## zinc-blende cuprous chloride (#216), +2% [001] uniaxial strain, lateral dimensions fixed
PBE+D4 results
lowest optical phonon at the zone centre (negative if imaginary): 135.3 cm⁻¹

## delta-tungsten mononitride, ε_[1-100] = +3.6%, uniaxial
PBE results
lowest optical phonon at the zone centre (negative if imaginary): 411.3 cm⁻¹

## anti-CdI2-type tantalum hemicarbide, (0001) biaxial strain, ε = +2%
PBE results
lowest optical phonon at the zone centre (negative if imaginary): 117.4 cm⁻¹

## MoCrS4 (P-6m2), +2.4% biaxial strain in the (0001) plane
PBE+D3(BJ) results
lowest optical phonon at the zone centre (negative if imaginary): 35.79 cm⁻¹

## Ga₂B₂N₃P (#8)
PET-MAD-S 1.6 (machine-learned potential) results
lowest optical phonon at the zone centre (negative if imaginary): -81.44 cm⁻¹

## delta-titanium dihydride (#225), (110) biaxial strain, ε = -1.5%
PET-OMat-S (machine-learned potential) results
lowest optical phonon at the zone centre (negative if imaginary): 1067 cm⁻¹

## TiSnS₄ (#164)
PBE+D3(BJ) results
lowest optical phonon at the zone centre (negative if imaginary): 33.35 cm⁻¹

## HfZrN₂ (#123), (001) biaxial strain, ε = -3%
PET-MAD-S 1.6 (machine-learned potential) results
lowest optical phonon at the zone centre (negative if imaginary): 118.9 cm⁻¹

## NiSn (#62), ε_[001] = -0.75%, uniaxial
PBEsol results
lowest optical phonon at the zone centre (negative if imaginary): 86.98 cm⁻¹

## In₄AlP₅ (#160)
GFN1-xTB (tight binding) results
lowest optical phonon at the zone centre (negative if imaginary): 34.84 cm⁻¹

## berndtite (tin(IV) sulfide) (#164), [11-20], [0001] shear strain component = +2.25%
PBE+D3(BJ) results
lowest optical phonon at the zone centre (negative if imaginary): 198.9 cm⁻¹

## AlGa₂P₂As (#119)
PET-OMAD-S (machine-learned potential) results
lowest optical phonon at the zone centre (negative if imaginary): 79.72 cm⁻¹

## RbIF₂ (#166)
SevenNet-0 (machine-learned potential) results
lowest optical phonon at the zone centre (negative if imaginary): 50.98 cm⁻¹

## NbMoN₂ (#187), pressure: 5 GPa
PBEsol results
lowest optical phonon at the zone centre (negative if imaginary): 190.6 cm⁻¹

## B2 MgAg (Pm-3m), +1.5% biaxial strain in the (111) plane, other dimensions held
SevenNet-0 (machine-learned potential) results
lowest optical phonon at the zone centre (negative if imaginary): 159.4 cm⁻¹

## chalcopyrite copper aluminum telluride, +2.4% [110] uniaxial strain, lateral dimensions fixed
PBE results
lowest optical phonon at the zone centre (negative if imaginary): 58.04 cm⁻¹